Simulation summary

compound, case, functional, remark, result
"InGaZnO4 (amorphous, low density, 5.24 g/cm³)", "In atom (neighbours O at 2.10, 2.15, 2.20 and 2.32 Å; nearest metal Zn at 3.15 Å; 2.25 Å from the defect) with the most spin in its sphere at an O vacancy holding one H (charge 0; as H on metal; the missing O was bonded to 1 In, 1 Ga and 1 Zn; nearest metals Zn at 2.1 Å, Ga at 2.2 Å, In at 2.3 Å, Zn at 2.8 Å and In at 3.0 Å)", HSE06 on r2SCAN geometries, a learned potential made the glass; this form is never the stable one in HSE06, integrated s spin density within the atom's PAW sphere 0.241 electrons; p spin population ρ_p inside the atom's PAW sphere 0.083 electrons; d-orbital spin population in the atom's PAW sphere 0.002 electrons
non-crystalline In–Ga–Zn oxide with [In]:[Ga]:[Zn] = 2:3:1, "In atom (neighbours O at 2.09, 2.11, 2.13, 2.21 and 2.32 Å; nearest metal In at 2.99 Å; 1.93 Å from the defect) at an O vacancy holding one H (charge 0; as H on metal; the missing O was bonded to 2 In, 1 Ga and 1 Zn; nearest metals In at 1.9 Å, In at 2.0 Å, In at 2.6 Å, In at 2.8 Å and Ga at 3.4 Å)", r²SCAN, a learned potential made the glass; this form is never the stable one in HSE06, integrated s spin density within the atom's PAW sphere 0.028 electrons; p spin population ρ_p inside the atom's PAW sphere 0.036 electrons; d-orbital spin population in the atom's PAW sphere 0.011 electrons
non-crystalline In–Ga–Zn oxide with [In]:[Ga]:[Zn] = 3:1:1, "In atom (neighbours O at 2.13, 2.14, 2.15, 2.18, 2.31 and 2.31 Å; nearest metal In at 3.19 Å; 4.79 Å from the defect) at an O vacancy (charge +1; the missing O was bonded to 4 In; nearest metals In at 1.9 Å, In at 2.1 Å, In at 2.3 Å, In at 2.8 Å and Zn at 3.8 Å)", HSE06 on r2SCAN geometries, a learned potential made the glass; the structure isn't a minimum in HSE06; this form is never the stable one in HSE06, integrated s spin density within the atom's PAW sphere 0.002 electrons; p spin population ρ_p inside the atom's PAW sphere 0.002 electrons; d-orbital spin population in the atom's PAW sphere 0.001 electrons
amorphous In-Zn oxide (In:Zn = 2:1), "O atom (neighbours Zn at 2.02 Å (which has 4 O), Zn at 2.03 Å (4 O), In at 2.11 Å (3 O), In at 2.38 Å (6 O); 1.67 Å from the defect) at an O vacancy (charge +1; the missing O was bonded to 1 In and 3 Zn; nearest metals Zn at 1.9 Å, Zn at 2.4 Å, In at 2.4 Å, Zn at 2.5 Å and In at 3.3 Å)", LAK on r2SCAN geometries, a learned potential made the glass; this form is never the stable one in HSE06, integrated s spin density within the atom's PAW sphere 0.007 electrons; p spin population ρ_p inside the atom's PAW sphere 0.092 electrons
non-crystalline In–Ga–Zn oxide with [In]:[Ga]:[Zn] = 1:3:2, "In atom (neighbours O at 2.14, 2.24, 2.25, 2.28, 2.28 and 2.30 Å; nearest metal In at 3.33 Å; 5.19 Å from the defect) at an O vacancy holding one H (charge 0; as H on metal; the missing O was bonded to 2 Ga and 1 Zn; nearest metals Ga at 1.8 Å, Ga at 1.9 Å, Zn at 2.6 Å, Ga at 3.5 Å and Zn at 3.6 Å)", HSE06 on r2SCAN geometries, a learned potential made the glass; this form is never the stable one in HSE06, integrated s spin density within the atom's PAW sphere 0.002 electrons; p spin population ρ_p inside the atom's PAW sphere 0.000 electrons; d-orbital spin population in the atom's PAW sphere 0.000 electrons
non-crystalline In–Ga–Zn oxide with [In]:[Ga]:[Zn] = 1:1:2, "O atom (neighbours Ga at 1.82 Å (which has 3 O), Zn at 1.99 Å (4 O), Zn at 2.12 Å (4 O), In at 2.28 Å (6 O); 3.05 Å from the defect) at an O vacancy (charge +1; the missing O was bonded to 1 In and 2 Ga; nearest metals Ga at 1.8 Å, In at 2.3 Å, Ga at 3.0 Å, Zn at 3.1 Å and Ga at 3.4 Å)", r²SCAN, a learned potential made the glass; it may ionize in a larger cell; this form is never the stable one in HSE06, integrated s spin density within the atom's PAW sphere 0.005 electrons; p spin population ρ_p inside the atom's PAW sphere 0.031 electrons
amorphous InGaO_x (In/Ga = 1/2), "In atom (neighbours O at 2.09, 2.17, 2.17, 2.19 and 2.26 Å; nearest metal Ga at 3.04 Å; 2.43 Å from the defect) at an O vacancy (charge +1; the missing O was bonded to 2 In and 1 Ga; nearest metals Ga at 1.9 Å, In at 2.1 Å, In at 2.4 Å, Ga at 3.0 Å and Ga at 3.4 Å)", LAK on r2SCAN geometries, a learned potential made the glass; this form is never the stable one in HSE06, integrated s spin density within the atom's PAW sphere 0.001 electrons; p spin population ρ_p inside the atom's PAW sphere -0.001 electrons; d-orbital spin population in the atom's PAW sphere 0.001 electrons
amorphous In-Ga-Zn oxide (In:Ga:Zn = 2:1:1), "In atom (neighbours O at 2.11, 2.12, 2.14 and 2.16 Å; nearest metal Zn at 2.84 Å; 1.92 Å from the defect) with the most spin in its sphere at an O vacancy (charge +1; the missing O was bonded to 3 In and 1 Zn; nearest metals In at 1.9 Å, Zn at 2.2 Å, In at 2.3 Å, In at 2.4 Å and Ga at 3.3 Å)", r²SCAN, a learned potential made the glass; this form is never the stable one in HSE06, integrated s spin density within the atom's PAW sphere 0.091 electrons; p spin population ρ_p inside the atom's PAW sphere 0.071 electrons; d-orbital spin population in the atom's PAW sphere 0.009 electrons
amorphous In-Ga-Zn oxide (In:Ga:Zn = 2:1:2), "In atom (neighbours O at 2.08, 2.09, 2.13, 2.27 and 2.33 Å; nearest metal Zn at 2.93 Å; 2.43 Å from the defect) at an O vacancy (charge +1; the missing O was bonded to 3 In and 1 Ga; nearest metals Ga at 1.8 Å, In at 2.4 Å, In at 2.4 Å, In at 2.5 Å and Ga at 3.6 Å)", LAK on r2SCAN geometries, a learned potential made the glass; this form is never the stable one in HSE06, integrated s spin density within the atom's PAW sphere 0.000 electrons; p spin population ρ_p inside the atom's PAW sphere 0.001 electrons; d-orbital spin population in the atom's PAW sphere 0.003 electrons
amorphous In2O3 (a-In2O3), "In atom (neighbours O at 2.08, 2.09, 2.12, 2.28 and 2.38 Å; nearest metal In at 3.29 Å; 4.12 Å from the defect) at an O vacancy (charge +1; the missing O was bonded to 4 In; nearest metals In at 1.9 Å, In at 2.2 Å, In at 2.3 Å, In at 2.6 Å and In at 3.6 Å)", HSE06 on r2SCAN geometries, a learned potential made the glass; it may ionize in a larger cell; this form is never the stable one in HSE06, integrated s spin density within the atom's PAW sphere 0.007 electrons; p spin population ρ_p inside the atom's PAW sphere 0.000 electrons; d-orbital spin population in the atom's PAW sphere 0.001 electrons
amorphous GaZnO_x (Ga/Zn = 1/2), "H atom (neighbours Zn at 1.74 Å (which has 4 O), Zn at 1.83 Å (4 O), Zn at 1.87 Å (4 O); nearest O at 2.28 and 2.35 Å) at interstitial H (charge 0; as H on metal; nearest metals Zn at 1.7 Å, Zn at 1.8 Å, Zn at 1.9 Å, Zn at 2.8 Å and Zn at 3.5 Å)", HSE06 on r2SCAN geometries, a learned potential made the glass; the structure isn't a minimum in HSE06; this form is never the stable one in HSE06, integrated s spin density within the atom's PAW sphere 0.180 electrons
non-crystalline In–Ga–Zn oxide with [In]:[Ga]:[Zn] = 1:4:1, "O atom (neighbours Ga at 1.87 Å (which has 4 O), Zn at 1.92 Å (3 O), Ga at 2.08 Å (5 O), Zn at 2.36 Å (4 O); 3.15 Å from the defect) at an O vacancy holding one H (charge 0; as H on metal; the missing O was bonded to 2 Ga and 1 Zn; nearest metals Ga at 1.7 Å, Ga at 2.0 Å, Zn at 2.2 Å, Ga at 3.3 Å and Ga at 3.3 Å)", HSE06 on r2SCAN geometries, a learned potential made the glass; it may ionize in a larger cell; this form is never the stable one in HSE06, integrated s spin density within the atom's PAW sphere 0.008 electrons; p spin population ρ_p inside the atom's PAW sphere 0.039 electrons
amorphous Ga2O3, "O atom (neighbours Ga at 1.90 Å (which has 4 O), Ga at 1.92 Å (4 O), Ga at 1.97 Å (5 O); 2.55 Å from the defect) at an O vacancy (charge +1; the missing O was bonded to 3 Ga; nearest metals Ga at 1.7 Å, Ga at 1.9 Å, Ga at 2.1 Å, Ga at 3.0 Å and Ga at 3.5 Å)", r²SCAN, a learned potential made the glass; this form is never the stable one in HSE06, integrated s spin density within the atom's PAW sphere 0.010 electrons; p spin population ρ_p inside the atom's PAW sphere 0.042 electrons
amorphous GaZnO_x (Ga/Zn = 1/1), "Zn atom (neighbours O at 1.90, 1.92 and 2.00 Å; nearest metal Ga at 2.63 Å; 4.88 Å from the defect) at an O vacancy holding one H (charge 0; as H on metal; the missing O was bonded to 1 Ga and 2 Zn; nearest metals Zn at 1.5 Å, Zn at 2.1 Å, Ga at 2.7 Å, Ga at 3.0 Å and Ga at 3.4 Å)", HSE06 on r2SCAN geometries, a learned potential made the glass; this form is never the stable one in HSE06, integrated s spin density within the atom's PAW sphere 0.041 electrons; p spin population ρ_p inside the atom's PAW sphere 0.055 electrons; d-orbital spin population in the atom's PAW sphere 0.021 electrons